Simulation summary

ordered ZrTe0.5Se1.5 (Pmn21) was studied in LDA (remark: doubtful: it includes the strain energy of another functional's geometry), where its enthalpy of formation equals -1.2 eV/atom.

The (100) surface of AuCu2In4 (C2/m) (3.6 Å film) was studied in GGA-PBEsol, where its surface energy equals 0.9 J/m^2.

A neutral Pd-on-Zr antisite defect (Pd_Zr) in ZrPtPd2 (P4/mmm) (32-site supercell, all Δμ = 0 relative to the elemental phases) was studied in SCAN+rVV10 (remark: doubtful: it includes the strain energy of another functional's geometry), where its formation energy E_f equals 3.5 eV.

LaYS3 (P21/m) was studied in WC, where its calculated direct gap Eg,dir equals 0.846 eV.

Within r²SCAN, AgBi2S3F(010) surface (P21/m) (5.9 Å thin film) is found to have a surface energy of 0.4 J/m^2.

MgAgBi(110) surface (F-43m) (16.4 Å thin film) was studied in HSE, where its density of electronic states g(E) within roughly 0.2 eV on either side of the Fermi level equals 0.142 states/eV per atom.

Pt2PdB(100) surface (Cmcm) (8.4 Å thin film) was studied in TM, where its density of electronic states g(E) within roughly 0.2 eV on either side of the Fermi level equals 0.561 states/eV per atom.

Within SevenNet-l3i5 (machine-learned potential), Cu2ZrF8 (I422) is found to have an enthalpy of formation of -2.5 eV/atom.